Computed values

Formula; Symmetry; Functional; Remark; Result
SrHN; #107; SCAN; doubtful; hole effective mass m_h* harmonically averaged over directions 0.878 m_0
K2HfCl4Br2; #87; r²SCAN+D3(BJ)-ATM; doubtful; hole effective mass m_h* harmonically averaged over directions 2.017 m_0
LiSbTe2; #166; MVS; -; hole effective mass m_h* harmonically averaged over directions 0.645 m_0
TiW2O8; #164; rVV10; -; hole effective mass m_h* harmonically averaged over directions 3.434 m_0
InPO4 (indium orthophosphate); #141; DFT-PBEsol; doubtful: two programs disagree under PBEsol; hole effective mass m_h* harmonically averaged over directions 3.431 m_0
SrMg2Hf2O7; I4/mmm; PBEsol+U; -; hole effective mass m_h* harmonically averaged over directions 1.589 m_0
Rb3ClBr2; #164; DFT-r2SCAN; -; hole effective mass m_h* harmonically averaged over directions 1.987 m_0
KSr2SbO; P4/mmm; DFT-PBEsol; -; "hole effective mass m_h* harmonically averaged over directions 0.240 m_0; Hill shear modulus 33.53 GPa; E_VRH 80.82 GPa; c11 90.74 GPa; c12 34.92 GPa"
AgC2N3 (silver(I) dicyanamide); #63; r²SCAN+D3(BJ); doubtful; hole effective mass m_h* harmonically averaged over directions 1.097 m_0
RbKTl2Br4; #10; r²SCAN+SOC; doubtful; hole effective mass m_h* harmonically averaged over directions 1.188 m_0
AgCuCdSiTe4; #82; DFT-PBEsol; doubtful: the gap is so narrow that the bands may be inverted; hole effective mass m_h* harmonically averaged over directions 0.116 m_0
SrInBi; #156; DFT-r2SCAN; doubtful: the gap is so narrow that the bands may be inverted; hole effective mass m_h* harmonically averaged over directions 0.199 m_0